First-principles data

## bare NiAl(110) surface, S atom (bonded to C, and to Al and Ni of the surface) of intact adsorbed COS, adsorbed at an areal density of 1.08/nm²
PBEsol ΔSCF on r2SCAN+rVV10 geometries results
remark: its lab check passed, but had no case like this; at best metastable, as a reacted form is lower
S 2p3/2 core-level binding energy (CLBE, Fermi-level reference, aligned to one measured peak): 162.07 eV

## amorphous HfO2 with 6.7 OH per nm², S atom (bonded to H and C, and to Hf of the surface) of intact adsorbed EtSH, coverage 0.84 per nm²
r2SCAN ΔSCF on r2SCAN+rVV10 geometries results
remark: its lab check passed, but had no case like this; one small patch, and a learned potential made the glass
BE(S 2p3/2) relative to E<sub>vac</sub> of the surface prior to adsorption (single-line experimental calibration): 168.31 eV

## bare AlN(10-10) surface, S atom (in F3S; bonded to 3 F, and to N of the surface) of reacted SF6 (split into F3S (on N) and 3 × F (on Al)), adsorbed at an areal density of 1.08/nm²
PBEsol ΔSCF on r2SCAN+rVV10 geometries results
remark: its lab check passed, but had no case like this; other products may be lower; less sure, as electrons probably drifted into a level that the hole pulls down; functionals disagree widely
BE(S 2p3/2) relative to E<sub>vac</sub> of the surface prior to adsorption (single-line experimental calibration): 176.07 eV

## bare (100)-oriented silicon surface with asymmetric dimers in a primitive (2×2) pattern, S atom (in SH; bonded to H, and to Si of the surface) of reacted H2S (split into SH (on Si) and H (on Si)), adsorbed at an areal density of 0.85/nm²
HSE06 ΔSCF on r2SCAN+rVV10 geometries results
remark: its lab check passed, but had no case like this; other products may be lower
BE(S 2p3/2) relative to E<sub>vac</sub> of the surface prior to adsorption (single-line experimental calibration): 167.12 eV

## hydroxylated β-Ga2O3(010), with 5.8 terminal OH and 5.8 bridging OH per nm², S atom (in C2H5S; bonded to C, and to Ga of the surface; accepting an H bond from O) of the adsorbed product of the step OH* + EtSH → SEt* + H2O, coverage 0.73 per nm²
HSE06 ΔSCF on r2SCAN+rVV10 geometries results
remark: its lab check passed, but had no case like this; the product may have lower forms
BE(S 2p3/2) relative to E<sub>vac</sub> of the surface prior to adsorption (single-line experimental calibration): 166.87 eV

## bare RuAl(110), S atom (bonded to O and Cl, and to Al of the surface) of intact adsorbed SOCl2, coverage 1.00 per nm²
r2SCAN ΔSCF on r2SCAN+rVV10 geometries results
remark: its lab check passed, but had no case like this; partly dissociated, with a bond stretched by over 18%; at best metastable, as a reacted form is lower
S 2p3/2 core-level binding energy (CLBE, Fermi-level reference, aligned to one measured peak): 162.91 eV

## clean Mo(110) surface, S atom (bonded to H and C, and to 2 Mo of the surface) of intact adsorbed PhSH, adsorbed at an areal density of 0.89/nm²
PBEsol ΔSCF on r2SCAN+rVV10 geometries results
remark: its lab check passed, but had no case like this; at best metastable, as a reacted form is lower
S 2p3/2 core-level binding energy (CLBE, Fermi-level reference, aligned to one measured peak): 164.12 eV

## am-Al<sub>2</sub>O<sub>3</sub> with a surface OH concentration of 7.2 per nm², S atom (bonded to O and Al of the surface; accepting an H bond from O) of reacted atomic S (turned into HOS (with OH from the slab, on Al)), adsorbed at an areal density of 0.90/nm²
HSE06 ΔSCF on r2SCAN+rVV10 geometries results
remark: its lab check passed, but had no case like this; one small patch, and a learned potential made the glass; the surface is metastable, as it has a lower form; other products may be lower; less sure, as electrons probably drifted into a level that the hole pulls down
BE(S 2p3/2) relative to E<sub>vac</sub> of the surface prior to adsorption (single-line experimental calibration): 168.46 eV

## hydroxylated (111)-oriented slab of bixbyite In<sub>2</sub>O<sub>3</sub> with 3.4 bridged OH groups per nm², S atom (in C2H5S; bonded to C, and to 2 In of the surface) of the adsorbed product of the step OH* + EtSH → SEt* + H2O, adsorbed at an areal density of 0.56/nm²
r2SCAN ΔSCF on r2SCAN+rVV10 geometries results
remark: its lab check passed, but had no case like this; the product may have lower forms
BE(S 2p3/2) relative to E<sub>vac</sub> of the surface prior to adsorption (single-line experimental calibration): 166.12 eV

## α-cristobalite SiO2(101) with 4.9 single silanols per nm², S atom (in C7H12HfNS; bonded to H and Hf; accepting an H bond from O, donating an H bond to O) of the adsorbed product of the step O-Hf(C5H5)(NMe2)2* + H2S → O-Hf(C5H5)(NMe2)(SH)* + HNMe2 (earlier: HfCp(NMe2)3 binds at O-H and loses NMe2 as HNMe2), coverage 0.61 per nm²
r2SCAN ΔSCF on r2SCAN+rVV10 geometries results
remark: its lab check passed, but had no case like this; the product may have lower forms
BE(S 2p3/2) relative to E<sub>vac</sub> of the surface prior to adsorption (single-line experimental calibration): 167.86 eV

## Ru(0001), with a quarter layer of O in hcp hollows (2×2), S atom (bonded to H and C, and to Ru of the surface; donating an H bond to O) of intact adsorbed MeSH, coverage 0.99 per nm²
r2SCAN ΔSCF on r2SCAN+rVV10 geometries results
remark: its lab check passed, but had no case like this
S 2p3/2 core-level binding energy (CLBE, Fermi-level reference, aligned to one measured peak): 163.44 eV

## Si(001)–SiO<sub>2</sub> interface, added S atom (bonded to 1 H at 1.34 Å and 1 Si at 2.12 Å with an angle of 100°; 0.7 Å into the amorphous SiO2 from the interface) at a Si dangling bond (backed by three Si, a model of the Pb1 centre) with added SH (charge 0; 0.4 Å into the amorphous SiO2 from the interface) in a stack
r2SCAN ΔSCF on HSE06 geometries results
remark: atoms' shifts narrowly missed their lab check; one small model of the interface
S 2p3/2 core-electron binding energy (CEBE) from the Si VBM, anchored to one measured line: 162.00 eV

## hydroxylated m-ZrO<sub>2</sub>(-111) slab with 4.5 bridge-bonded OH per nm² of surface, S atom (in C4H9S; bonded to C, and to Zr of the surface; accepting an H bond from O) of reacted BuSH (split into C4H9S (on Zr) and H (on O)), adsorbed at an areal density of 0.75/nm²
r2SCAN ΔSCF on r2SCAN+rVV10 geometries results
remark: its lab check passed, but had no case like this; other products may be lower
BE(S 2p3/2) relative to E<sub>vac</sub> of the surface prior to adsorption (single-line experimental calibration): 165.83 eV

## bare GaN(10-10) surface, S atom (in C2H5S; bonded to C, and to Ga of the surface) of reacted EtSH (split into C2H5S (on Ga) and H (on N)), adsorbed at an areal density of 1.01/nm²
HSE06 ΔSCF on r2SCAN+rVV10 geometries results
remark: its lab check passed, but had no case like this; other products may be lower
BE(S 2p3/2) relative to E<sub>vac</sub> of the surface prior to adsorption (single-line experimental calibration): 166.47 eV

## clean (010) face of orthorhombic NiSi (Pnma, shortest axis b), S atom (bonded to H and C, and to Ni of the surface) of intact adsorbed MeSH, adsorbed at an areal density of 0.89/nm²
PBEsol ΔSCF on r2SCAN+rVV10 geometries results
remark: its lab check passed, but had no case like this; the thin slab distorts; the surface is metastable, as it has a lower form; at best metastable, as a reacted form is lower
S 2p3/2 core-level binding energy (CLBE, Fermi-level reference, aligned to one measured peak): 163.86 eV

## bare Cu(111), S atom (bonded to 3 Cu of the surface) of reacted COS (split into CO (on Cu) and S (on Cu)), coverage 1.14 per nm²
PBEsol ΔSCF on r2SCAN+rVV10 geometries results
remark: its lab check passed, but had no case like this; other products may be lower
S 2p3/2 core-level binding energy (CLBE, Fermi-level reference, aligned to one measured peak): 160.84 eV

## clean Rh(111) surface, S atom (bonded to H and C, and to 2 Rh of the surface) of intact adsorbed BuSH, adsorbed at an areal density of 1.01/nm²
RPBE ΔSCF on r2SCAN+rVV10 geometries results
remark: its lab check passed, but had no case like this; at best metastable, as a reacted form is lower
S 2p3/2 core-level binding energy (CLBE, Fermi-level reference, aligned to one measured peak): 163.96 eV

## zinc-blende ZnS(110), with one H2S for each top Zn, a third of them split into SH and H, surface S atom (bonded to H and Zn, and to Hf of the adsorbate; 0.3 Å below the adsorbate-free surface's top heavy atom; one of 2 alike) beside the adsorbed product of the step S-H* + HfCl4 → S-HfCl3* + HCl, adsorbed at an areal density of 0.82/nm²
HSE06 ΔSCF on r2SCAN+rVV10 geometries results
remark: its lab check passed, but had no case like this; the surface is metastable, as it has a lower form; the product may have lower forms
BE(S 2p3/2) relative to E<sub>vac</sub> of the surface prior to adsorption (single-line experimental calibration): 167.18 eV
ΔBE(S 2p3/2) vs. the substrate peak: 0.82 eV

## dimerized Ge(100) (2×1) fully covered by SH/H pairs, one per dimer, with the SH groups in line along one side of the row, surface S atom (bonded to Ge, and to Si of the adsorbate; accepting an H bond from S; 0.1 Å below the adsorbate-free surface's top heavy atom) beside the adsorbed product of the step S-H* + SiMe3(NMe2) → S-SiMe3* + HNMe2, adsorbed at an areal density of 0.78/nm²
r2SCAN ΔSCF on r2SCAN+rVV10 geometries results
remark: its lab check passed, but had no case like this; the product may have lower forms
BE(S 2p3/2) relative to E<sub>vac</sub> of the surface prior to adsorption (single-line experimental calibration): 166.55 eV

## amorphous SiO<sub>2</sub>/monolayer MoS<sub>2</sub> stack, mean line of the regular S atoms inside the monolayer MoS2 in a stack
PBEsol ΔSCF on HSE06+D3(BJ) geometries results
remark: one small model of the interface
core-level S 2p3/2 binding energy (from the valence band maximum of monolayer MoS2, calibrated to one measured line): 161.36 eV

## Ir(111) slab with a p(2×2) array of O adatoms in threefold fcc positions (¼ monolayer), S atom (in F2S; bonded to 2 F, and to O and Ir of the surface) of reacted SF4 (split into F2OS (with O from the slab, on Ir) and 2 × F (on Ir)), adsorbed at an areal density of 0.98/nm²
PBEsol ΔSCF on r2SCAN+rVV10 geometries results
remark: its lab check passed, but had no case like this; other products may be lower
S 2p3/2 core-level binding energy (CLBE, Fermi-level reference, aligned to one measured peak): 167.23 eV

## clean Co(0001) surface, S atom (in F4S; bonded to 4 F) of reacted SF6 (split into F4S (on Co) and 2 × F (on Co)), adsorbed at an areal density of 1.19/nm²
r2SCAN ΔSCF on r2SCAN+rVV10 geometries results
remark: its lab check passed, but had no case like this; other products may be lower
S 2p3/2 core-level binding energy (CLBE, Fermi-level reference, aligned to one measured peak): 168.06 eV

## bare a-InGaZnO<sub>4</sub>, S atom (in SH; bonded to H, and to 2 Zn of the surface) of reacted H2S (split into SH (on Zn) and H (on O)), adsorbed at an areal density of 0.86/nm²
PBEsol ΔSCF on r2SCAN+rVV10 geometries results
remark: its lab check passed, but had no case like this; one small patch, and a learned potential made the glass; other products may be lower
BE(S 2p3/2) relative to E<sub>vac</sub> of the surface prior to adsorption (single-line experimental calibration): 168.64 eV

## hydroxylated wz-ZnO(0001) (5.6 μ-OH nm⁻²), S atom (in CH3O3S; bonded to 3 O and C) of the adsorbed product of the step OH* + MeSO3H → O3SMe* + H2O, adsorbed at an areal density of 0.92/nm²
HSE06 ΔSCF on r2SCAN+rVV10 geometries results
remark: its lab check passed, but had no case like this; the slab has an unscreened polarization field; the slab's own field lowers the top's lines by roughly 0.2 eV against the substrate's; the product may have lower forms
BE(S 2p3/2) relative to E<sub>vac</sub> of the surface prior to adsorption (single-line experimental calibration): 172.73 eV